First-principles data

Q: What does hybrid DFT (HSE06) give for V_O–N complex near the a-HfO2/a-SiO2 interface (2.0 Å into the amorphous HfO2 from interface 1) (remark: one site in one model; the glass itself may hold the carrier; the passivant doesn't stay bonded at the defect; the defect moves or rebonds away from this site; a nearby site is lower; a lower state of another sort isn't counted; includes a wider rearrangement of the stack; an unsure charge correction; this method missed its lab check)?
A: The thermodynamic transition level ε(+5/+4) relative to the valence band maximum of amorphous HfO2 is 0.96 eV.

Task: estimate the hybrid DFT (HSE06) result for interstitial-type O defect near the boundary of non-crystalline HfO2 on non-crystalline Al2O3 (3.2 Å into the amorphous HfO2 from interface 2, bonded to 1 Al + 1 Hf + 1 O at charge +2, bonded to 1 Al + 2 Hf at charge -2) (remark: one site in one model; this method missed its lab check).
Answer: thermodynamic transition level ε(+1/0) relative to the valence band maximum of amorphous HfO2 1.25 eV, (+1/0) charge transition level below the CBM of amorphous HfO2 4.31 eV, thermodynamic transition level ε(+1/0) relative to the valence band maximum of amorphous Al2O3 0.99 eV and (+1/0) charge transition level below the CBM of amorphous Al2O3 4.45 eV